Simulation summary

When As2PS6 in P-31m is calculated with PBEsol+D3(BJ) (remark: doubtful: the cell and its end members may not have kept one structure), the mixing energy relative to AsS2 and PS2 in the P-3m1 structure is -11.57 meV atom⁻¹.